α-cristobalite SiO2(101) with 4.9 single silanols per nm², reaction O-WCl4* + Si2H6 → O-WHCl3* + SiH2(SiH3)Cl (ligand swap with a co-reactant; following O-H* + WCl5 → O-WCl4* + HCl; the grafted W is bonded to one O and one OH of the surface), 1.63 nm² cell by transition-state theory on rev-vdW-DF2//r²SCAN+rVV10 (remark: not checked against measurements; the reference surface relaxed to a lower form) -> log10 of the surface reaction rate constant in s⁻¹, starting from the adsorbed state, at 300 °C 5.0, log10 of the surface reaction rate constant in s⁻¹, starting from the adsorbed state, at 400 °C 6.1
H-precovered InN(0001), reaction AlCH3(g) + H* → AlH(CH3)* (insertion in a surface bond) at a surface In atom, θ(H) = 3/4, in-plane cell area 1.30 nm² by transition-state theory on r²SCAN+rVV10 (remark: not checked against measurements; a carrier lies partly on the slab's underside) -> log10 of the surface reaction rate constant in s⁻¹, starting from the adsorbed state, at 400 °C 9.5, log10 of the surface reaction rate constant in s⁻¹, starting from the adsorbed state, at 550 °C 10.3, log10 of the surface reaction rate constant in s⁻¹, starting from the adsorbed state, at 700 °C 10.8
bare Ge(100) showing the p(2×2) buckled-dimer structure, reaction SiH(NMe2)3 → SiH(NMe2)2* + NMe2* (dissociative adsorption), in-plane supercell area 1.28 nm² by transition-state theory on r²SCAN+rVV10 (remark: this method missed its lab check on barriers; a higher saddle may lie on the way) -> log10 of the surface reaction rate constant in s⁻¹, starting from the adsorbed state, at 100 °C -0.3, log10 of the surface reaction rate constant in s⁻¹, starting from the adsorbed state, at 200 °C 2.5, log10 of the surface reaction rate constant in s⁻¹, starting from the adsorbed state, at 300 °C 4.3, log10 of the surface reaction rate constant in s⁻¹, starting from the adsorbed state, at 400 °C 5.5
hydroxylated α-Al2O3(0001), with 15.3 bridging OH per nm², reaction O-H* + Al2Me6 → O-Al2Me5* + CH4 (first ligand exchange), 1.37 nm² cell by transition-state theory on r²SCAN+rVV10 (remark: this method missed its lab check on barriers; a lower path may exist) -> base-10 logarithm of the forward reaction rate constant (s⁻¹) from the adsorbed complex at 100 °C 3.7, base-10 logarithm of the forward reaction rate constant (s⁻¹) from the adsorbed complex at 200 °C 5.7, base-10 logarithm of the forward reaction rate constant (s⁻¹) from the adsorbed complex at 300 °C 7.0, base-10 logarithm of the forward reaction rate constant (s⁻¹) from the adsorbed complex at 400 °C 8.0
otherwise clean AlAs(110) surface, reaction CH3* + H* → CH4(g) (recombinative desorption) at two top atoms that face each other across a trough (Al-CH3 and As-H), A_cell = 1.36 nm² by transition-state theory on RPBE//r²SCAN+rVV10 (remark: r2SCAN+rVV10 missed its lab check on barriers) -> lg(k/s⁻¹) for passage through the transition state at 400 °C 3.8, lg(k/s⁻¹) for passage through the transition state at 550 °C 5.2, lg(k/s⁻¹) for passage through the transition state at 700 °C 6.3
hydroxylated wurtzite-phase ZnO(0001) surface, with 5.6 bridging OH per nm², reaction O-H* + O-ZnCl* → (O)2Zn* + HCl (later ligand exchange; following O-H* + ZnCl2 → O-ZnCl* + HCl; the grafted Zn is bonded to one O and one OH of the surface), A_cell = 1.08 nm² by transition-state theory on HSE06-D3(BJ)//r²SCAN+rVV10 (remark: r2SCAN+rVV10 missed its lab check on barriers; the polar slab has an unscreened field; the products lie above the transition state; the saddle may be that of another motion) -> lg(k/s⁻¹) for passage through the transition state at 100 °C -21.9, lg(k/s⁻¹) for passage through the transition state at 200 °C -14.3, lg(k/s⁻¹) for passage through the transition state at 300 °C -9.4, lg(k/s⁻¹) for passage through the transition state at 400 °C -5.9
bare Pt(111), reaction OMe* → H2C=O* + H* (ligand's decomposition on a metal; following MeOH → OMe* + H), 1.07 nm² cell by transition-state theory on r²SCAN+rVV10 (remark: its electronic state is in doubt) -> log10[k(100 °C)/s⁻¹] 11.7, log10[k(200 °C)/s⁻¹] 12.0
Cl-terminated Si0.5Ge0.5(100)-(2×1) with one Cl per dimer atom, etch step (*Si)GeCl3 → *SiCl + GeCl2(g) (GeCl2 leaving; once the site has reacted with 2 HCl), 1.22 nm² cell, at the germanium atom that initially has bonds of 2.15, 2.15 and 2.15 Å to chlorine and 2.43 Å to silicon and loses the 2.15 and 2.43 Å bonds by transition-state theory on HSE06-D3(BJ)//r²SCAN+rVV10 with a ωB97M-V cluster correction (remark: r2SCAN+rVV10 missed its lab check on barriers; includes the strain of a crowded layer; one random arrangement of the alloy) -> barrier-crossing rate constant at 25 °C, expressed as log10(k/s⁻¹) -4.0, barrier-crossing rate constant at 250 °C, expressed as log10(k/s⁻¹) 3.2, barrier-crossing rate constant at 600 °C, expressed as log10(k/s⁻¹) 7.1
otherwise bare GaSb(110), reaction AsH2C(CH3)3(g) + CH3* → AsHC(CH3)3* + CH4(g) (exchange with a surface group; the molecule's H atom bonds to the surface group's C atom, and the rest of the molecule stays on the surface) at a surface Ga atom, neighbouring Sb capped by H, 1.58 nm² simulation cell by transition-state theory on rev-vdW-DF2//r²SCAN+rVV10 (remark: not checked against measurements) -> log10 of the surface reaction rate constant in s⁻¹, starting from the adsorbed state, at 400 °C 3.9, log10 of the surface reaction rate constant in s⁻¹, starting from the adsorbed state, at 550 °C 5.5, log10 of the surface reaction rate constant in s⁻¹, starting from the adsorbed state, at 700 °C 6.6
β-Si3N4(0001) surface with 6.0 NH2 groups and 6.0 NH groups per nm², etch step (*N)2(*NH)Ge(NH2) + HF(g) + H2O(g) → (*N)2(*NH)GeF + H2O(g) + NH3(g) (HF replacing NH2, with H2O as the proton's relay; Ge in place of the reacting Si atom), A_cell = 1.50 nm² by transition-state theory on HSE06-D3(BJ)//r²SCAN+rVV10 (remark: r2SCAN+rVV10 missed its lab check on barriers) -> log10 k (k in s⁻¹, reaction from the adsorbed state, 25 °C) -5.4, log10 k (k in s⁻¹, reaction from the adsorbed state, 250 °C) 2.4, log10 k (k in s⁻¹, reaction from the adsorbed state, 600 °C) 6.6
ScF3(100) surface at its five-coordinated site, ligand transfer F* + BBr3 → Br* + BFBr2, which hands Br to a top Sc atom (originally bonded to 5 F), 1.62 nm² slab cell by transition-state theory on r²SCAN+rVV10 (remark: this method missed its lab check on barriers; a higher saddle may lie on the way; a lower path may exist; the products lie above the transition state; the saddle covers only a later part of the step) -> log10 of the surface reaction rate constant in s⁻¹ at 150 °C, from the adsorbed state 9.7, log10 of the surface reaction rate constant in s⁻¹ at 250 °C, from the adsorbed state 10.3, log10 of the surface reaction rate constant in s⁻¹ at 350 °C, from the adsorbed state 10.7
mixed-dimer GaP(001)-(2×4) surface, otherwise clean, reaction AsH2C(CH3)3(g) + Cl* → AsHC(CH3)3* + HCl(g) (exchange with a surface group; the molecule's H atom bonds to the surface group's Cl atom, and the rest of the molecule stays on the surface) at a surface Ga atom, adsorbate on an adjacent P: H, cell area: 2.36 nm² by transition-state theory on HSE06-D3(BJ)//r²SCAN+rVV10 (remark: not checked against measurements; the barrier may be largely the molecule's release from another site; the products lie above the transition state) -> base-10 logarithm of the forward reaction rate constant (s⁻¹) from the adsorbed complex at 400 °C 4.3, base-10 logarithm of the forward reaction rate constant (s⁻¹) from the adsorbed complex at 550 °C 5.8, base-10 logarithm of the forward reaction rate constant (s⁻¹) from the adsorbed complex at 700 °C 6.9
Si(100)-(2×1), with one F on each dimer atom, etch step (*Si)2(*SiF)SiF → the surface without it + SiF2(g) (SiF2 leaving, with its neighbour's F; biaxially strained by +2%), 1.23 nm² cell by transition-state theory on RPBE//r²SCAN+rVV10 (remark: r2SCAN+rVV10 missed its lab check on barriers; for the first to leave a perfect terrace) -> barrier-crossing rate constant at 25 °C, expressed as log10(k/s⁻¹) -57.6, barrier-crossing rate constant at 250 °C, expressed as log10(k/s⁻¹) -26.0, barrier-crossing rate constant at 600 °C, expressed as log10(k/s⁻¹) -9.2
diamond(001)-2×1 with H on all other surface sites, reaction F* + H* → HF(g) (recombinative desorption) at the two atoms of one dimer (C-F and C-H), in-plane supercell area 1.01 nm² by transition-state theory on ωB97M-V//r²SCAN+rVV10 with a CCSD(T) cluster correction (remark: r2SCAN+rVV10 missed its lab check on barriers) -> log10[k(700 °C)/s⁻¹] -3.7, log10[k(900 °C)/s⁻¹] -0.5, log10[k(1100 °C)/s⁻¹] 1.8
bare InP(110) surface, etch step (*P)2(*PBr)InBr → the surface without it + InBr(g) (InBr leaving; once the site has reacted with 1 Br2), 1.47 nm² slab cell by transition-state theory on HSE06-D3(BJ)//r²SCAN+rVV10 (remark: not checked against measurements; a lower path may exist; a spin crossing wasn't calculated; the products lie above the transition state) -> lg(k/s⁻¹) for passage over the barrier at 25 °C -32.4, lg(k/s⁻¹) for passage over the barrier at 250 °C -12.4, lg(k/s⁻¹) for passage over the barrier at 600 °C -1.8
NH2/OH/NH-terminated a-Si2N2O (1.7, 3.4 and 3.4 groups/nm², respectively), etch step (*NH)2(*O)SiF + HF(g) → (*NH)(*O)SiF2 + *NH2 (HF breaking the Si-N back bond), at the Si initially coordinated to one F (1.59 Å), one O (1.64 Å) and two N (1.69, 1.71 Å), cleavage of its 1.71 Å bond, 1.18 nm² surface cell by transition-state theory on HSE06-D3(BJ)//r²SCAN+rVV10 (remark: r2SCAN+rVV10 missed its lab check on barriers; a higher saddle may lie on the way; its edge-sharing tetrahedra may be unusually reactive; one patch of a glass that a learned potential made; one site of one small amorphous model; the surface is metastable, as it has a lower form) -> log10 k (k in s⁻¹, reaction from the adsorbed state, 25 °C) -9.9, log10 k (k in s⁻¹, reaction from the adsorbed state, 250 °C) -0.3, log10 k (k in s⁻¹, reaction from the adsorbed state, 600 °C) 4.9
hydroxylated monoclinic HfO2(001), with 7.6 bridging OH per nm², reaction O-H* + O-Ti(OiPr)3* → (O)2Ti(OiPr)2* + iPrOH (later ligand exchange; following O-H* + Ti(OiPr)4 → O-Ti(OiPr)3* + iPrOH; the grafted Ti is bonded to two O and one OH of the surface), A_cell = 1.06 nm² by transition-state theory on rev-vdW-DF2//r²SCAN+rVV10 (remark: r2SCAN+rVV10 missed its lab check on barriers; the products lie above the transition state) -> lg(k/s⁻¹) for passage through the transition state at 100 °C 4.3, lg(k/s⁻¹) for passage through the transition state at 200 °C 6.1, lg(k/s⁻¹) for passage through the transition state at 300 °C 7.3, lg(k/s⁻¹) for passage through the transition state at 400 °C 8.2
H-passivated Ge(001)-(2×1), reaction H* + H* → H2(g) (recombinative desorption) at neighbouring atoms of two dimers in one row (Ge-H and Sn-H), in-plane supercell area 2.56 nm² by transition-state theory on r²SCAN+rVV10 (remark: this method missed its lab check on barriers) -> log10[k(300 °C)/s⁻¹] 2.1, log10[k(400 °C)/s⁻¹] 3.8, log10[k(500 °C)/s⁻¹] 5.0
clean bixbyite In2O3(111), ligand transfer O* + SOF2 → O-SOF* + F*, which hands F to a top In atom (originally bonded to 5 O), 1.78 nm² slab cell by transition-state theory on HSE06-D3(BJ)//r²SCAN+rVV10 (remark: not checked against measurements; a higher saddle may lie on the way; a ligand has nearly transferred in the adsorbed state) -> log10 of the surface reaction rate constant in s⁻¹ at 150 °C, from the adsorbed state -0.2, log10 of the surface reaction rate constant in s⁻¹ at 250 °C, from the adsorbed state 2.4, log10 of the surface reaction rate constant in s⁻¹ at 350 °C, from the adsorbed state 4.2
otherwise bare InSb(110), reaction H* + H* → H2(g) (recombinative desorption) at two top atoms that face each other across a trough (In-H and Sb-H), in-plane supercell area 1.80 nm² by transition-state theory on r²SCAN+rVV10 (remark: this method missed its lab check on barriers) -> log10[k(300 °C)/s⁻¹] 8.1, log10[k(400 °C)/s⁻¹] 8.8, log10[k(500 °C)/s⁻¹] 9.3
clean (001)-oriented β-Mo2N slab, etch step *NH2 + *NH → *N + NH3(g) (NH3 forming from NH2 and a neighbouring NH; once the site has reacted with 3 HCl), 1.44 nm² slab cell by transition-state theory on r²SCAN+rVV10 (remark: not checked against measurements; r2SCAN+rVV10's magnetism here may be an artefact; the initial surface may have a lower form; the surface is metastable, as it has a lower form) -> lg(k/s⁻¹) for passage over the barrier at 25 °C -15.5, lg(k/s⁻¹) for passage over the barrier at 250 °C -3.0, lg(k/s⁻¹) for passage over the barrier at 600 °C 3.6
otherwise bare GaAs(110), reaction CH3* + H* → CH4(g) (recombinative desorption) at two top atoms that face each other across a trough (Ga-CH3 and As-H), in-plane supercell area 1.35 nm² by transition-state theory on HSE06-D3(BJ)//r²SCAN+rVV10 (remark: r2SCAN+rVV10 missed its lab check on barriers) -> log10[k(400 °C)/s⁻¹] 4.0, log10[k(550 °C)/s⁻¹] 5.6, log10[k(700 °C)/s⁻¹] 6.7
AlN(10-10) with full OH coverage of the surface Al sites and full H coverage of the surface N sites (one per site), reaction O-H* + Si2Cl6 → O-Si(SiCl3)Cl2* + HCl (first ligand exchange; SiCl3 = trichlorosilyl), in-plane supercell area 0.93 nm² by transition-state theory on rev-vdW-DF2//r²SCAN+rVV10 (remark: r2SCAN+rVV10 missed its lab check on barriers; a barrierless path may exist; a lower path may exist) -> log10 of the surface reaction rate constant in s⁻¹, starting from the adsorbed state, at 300 °C 8.5, log10 of the surface reaction rate constant in s⁻¹, starting from the adsorbed state, at 400 °C 9.0
hydroxylated ZrO2(-111) (monoclinic) with 2.3 terminal OH, 2.3 bridging OH and 2.3 H2O per square nanometre, reaction O-H* + InMe3 → O-InMe2* + CH4 (first ligand exchange), in-plane supercell area 1.33 nm² by transition-state theory on rev-vdW-DF2//r²SCAN+rVV10 (remark: r2SCAN+rVV10 missed its lab check on barriers; other bonds change too) -> log10 of the surface reaction rate constant in s⁻¹, starting from the adsorbed state, at 100 °C 6.6, log10 of the surface reaction rate constant in s⁻¹, starting from the adsorbed state, at 200 °C 8.0, log10 of the surface reaction rate constant in s⁻¹, starting from the adsorbed state, at 300 °C 8.9, log10 of the surface reaction rate constant in s⁻¹, starting from the adsorbed state, at 400 °C 9.5